DFT results

[HSE] SnGeS₂Se₂ in P2₁/m, no. 11, freestanding sheet, N = 4 layers: computed band gap = 1.1 eV
[evGW0@r2SCAN] Rb₂Te₅ in C2/m, no. 12, (001)-oriented surface, 5.1 Å thin film: computed band gap = 2.4 eV
[HISS] FeZn₂ in Cmcm, no. 63: computed band gap = 0.0 eV
[LC-ωPBE] SnAs₄S₇ in Cm, no. 8 (remark: doubtful: the k-mesh, or the interpolation on it, may be too coarse): computed band gap = 4.8 eV